alpha-cristobalite SiO2 (101) surface carrying 4.9 × 10¹⁴ single silanols/cm², band of the rock of CH3 bonded to C (mixed with the twist of CH2 bonded to C and Zn; 2 modes per cell) at the reacting site after the step Hf-O-H* + ZnEt2 → Hf-O-ZnEt* + C2H6 (earlier: HfCl4 binds at O-H and loses Cl as HCl, then H2O replaces the grafted group's Cl with OH, releasing HCl (three times)), 1.6 nm² cell | r2SCAN+rVV10 (remark: not checked against measurements; the product may have lower forms) | surface-normal component of the infrared intensity per cell 2.0 km/mol